Computed values

Ba₂TiSnO₆ (space group P4/mmm), +3% biaxial strain in the (001) plane, other dimensions held by PBEsol => total energy per atom referenced to zero strain 26.10 meV/atom, mean in-plane normal stress in the tension-positive convention 9.809 GPa
ZrTi3O8 (space group C222), -2.4% biaxial strain in the (100) plane by GFN1-xTB (tight binding) => total energy per atom referenced to zero strain 7.769 meV/atom, mean in-plane normal stress in the tension-positive convention -4.895 GPa
NaMgAs (space group P4/nmm), -1% uniaxial strain along [100] by PET-OMat-S+D3(BJ) (machine-learned potential) => total energy per atom referenced to zero strain 0.523 meV/atom, axial stress under uniaxial loading (tensile positive) -0.759 GPa
Tl₆NbAsSe₈ (space group P4̄3m), -2% biaxial strain in the (001) plane by PET-OMAD-S (machine-learned potential) => total energy per atom referenced to zero strain 3.210 meV/atom, mean in-plane normal stress in the tension-positive convention -0.919 GPa
Mg2SiGeN4 (space group Pc), +0.75% biaxial strain in the (010) plane by MACE-MPA-0 (machine-learned potential) => total energy per atom referenced to zero strain 1.266 meV/atom, mean in-plane normal stress in the tension-positive convention 2.334 GPa
Ta₄NbWCN₅ (space group Pm), +0.75% uniaxial strain along [010] by SevenNet-0 (machine-learned potential) => total energy per atom referenced to zero strain 0.670 meV/atom, axial stress under uniaxial loading (tensile positive) 2.504 GPa
AgCuAl (space group C2/m), +1.5% biaxial strain in the (001) plane by PBEsol (remark: doubtful) => total energy per atom referenced to zero strain 0.947 meV/atom
CrFeCN (space group P3m1), -0.8% biaxial strain in the (0001) plane by MACE-MPA-0 (machine-learned potential) (remark: doubtful) => total energy per atom referenced to zero strain 2.008 meV/atom, mean in-plane normal stress in the tension-positive convention -4.450 GPa
SnSi₃C₂Ge₂ (space group Pm), +1.2% shear strain between [001] and [010] by r2SCAN => total energy per atom referenced to zero strain 0.480 meV/atom, shear stress 0.802 GPa
LiSb₂ (space group Cmcm), -0.75% biaxial strain in the (100) plane by PET-OMat-S (machine-learned potential) => total energy per atom referenced to zero strain 0.445 meV/atom, mean in-plane normal stress in the tension-positive convention -0.371 GPa
MgCdSn2O6 (space group R3), +3% uniaxial strain along [0001] by PET-OMAD-S+D3(BJ) (machine-learned potential) => total energy per atom referenced to zero strain 4.909 meV/atom, axial stress under uniaxial loading (tensile positive) 4.447 GPa
TaRuSi (space group Ima2), +1% biaxial strain in the (001) plane by SevenNet-0 (machine-learned potential) => total energy per atom referenced to zero strain 1.881 meV/atom, mean in-plane normal stress in the tension-positive convention 2.013 GPa
Ag₂ZnPbS₄ (space group I4̄2m), +1.2% biaxial strain in the (100) plane by SevenNet-l3i5 (machine-learned potential) => total energy per atom referenced to zero strain 0.823 meV/atom, mean in-plane normal stress in the tension-positive convention 0.457 GPa
Cs₆OCl₄ (space group R3̄c), +1% biaxial strain in the (0001) plane by PET-OMat-S+D3(BJ) (machine-learned potential) => total energy per atom referenced to zero strain 0.571 meV/atom, mean in-plane normal stress in the tension-positive convention 0.227 GPa
ScTaO₄ (space group Cmc2₁), +1.6% biaxial strain in the (100) plane by SevenNet-l3i5 (machine-learned potential) => total energy per atom referenced to zero strain 4.209 meV/atom, mean in-plane normal stress in the tension-positive convention 3.109 GPa
trigonal Te, -0.75% biaxial strain in the (0001) plane by PBEsol+D3 => total energy per atom referenced to zero strain 0.640 meV/atom, mean in-plane normal stress in the tension-positive convention -0.501 GPa
ordered Si₂.₅Ge₀.₅N₄ (space group Pm), +2.4% uniaxial strain along [010] by PET-MAD-S 1.6 (machine-learned potential) => total energy per atom referenced to zero strain 8.361 meV/atom, axial stress under uniaxial loading (tensile positive) 10.46 GPa
rutile SnO2 (space group P42/mnm), +2.4% biaxial strain in the (110) plane by PBE => total energy per atom referenced to zero strain 19.00 meV/atom, mean in-plane normal stress in the tension-positive convention 9.854 GPa
La2TaNbO8 (space group P2), -0.5% uniaxial strain along [001] by MACE-MPA-0+D3(BJ) (machine-learned potential) => total energy per atom referenced to zero strain 0.187 meV/atom, axial stress under uniaxial loading (tensile positive) -0.832 GPa
tetragonal Mo₅Si₃, +1% biaxial strain in the (001) plane, other dimensions held by MACE-MPA-0 (machine-learned potential) => total energy per atom referenced to zero strain 6.013 meV/atom, mean in-plane normal stress in the tension-positive convention 6.524 GPa
Sc₂InGaO₆ (space group P3̄m1), +3% uniaxial strain along [11-20] by PET-MAD-S 1.6 (machine-learned potential) => total energy per atom referenced to zero strain 1.665 meV/atom, axial stress under uniaxial loading (tensile positive) 1.350 GPa
ordered W₀.₇₅Mo₀.₂₅O₃ (space group I4mm), +1% uniaxial strain along [110] by PET-OMat-S (machine-learned potential) => total energy per atom referenced to zero strain 0.957 meV/atom, axial stress under uniaxial loading (tensile positive) 2.133 GPa
FePtPdNi (space group Pmmm), +1.2% biaxial strain in the (100) plane by EAM (force field) => total energy per atom referenced to zero strain 0.904 meV/atom, mean in-plane normal stress in the tension-positive convention 0.843 GPa
AlBN₂ (space group P3m1), -2.4% biaxial strain in the (0001) plane by LAK => total energy per atom referenced to zero strain 18.58 meV/atom, mean in-plane normal stress in the tension-positive convention -15.49 GPa